an extra tungsten atom in phosphosilicate glass with a 1:8 P-to-Si ratio (charge state 0, averaged over the lowest-energy site in each cell) was studied in DFT (r2SCAN) (remark: the glass is a bond-switching model), where its electrons lost by W according to Bader charge analysis equals 2.44 e and its total spin moment M_tot equals 0.0 μ_B.

a single titanium adatom at the B-type step edge, with its triangular microfacet, on silver (111) was studied in r2SCAN+rVV10 (remark: this method missed its lab check on metal adatoms; the adatom is metastable, as it's lower once it enters or rearranges the surface), where its ΔE_ads at the bottom of the step, from the free atom (negative for exothermic adsorption) equals -3.431 eV.